Simulation summary

- Ba3CaTi4O12 (Im-3m): DFT (PBE) (remark: doubtful: the cell and its end members may not have kept one structure) energy of mixing from BaTiO3 and CaTiO3 in the Pm-3m structure 8.391 meV/atom
- ordered Ba0.5Ca0.5TiO3 (P4/mmm, #123): RPBE (remark: doubtful: it includes the strain energy of another functional's geometry) energy of mixing from BaTiO3 and CaTiO3 in the Pm-3m structure 10.34 meV/atom